DFT results

Calculations on rock-salt barium monoxide with r²SCAN yield a mean screening shift of O 1s of 1.14 eV.
With r²SCAN, we obtain for BiCu2O2(PO4) [Pnma] (element: O) a mean screening shift of O 1s of 1.58 eV.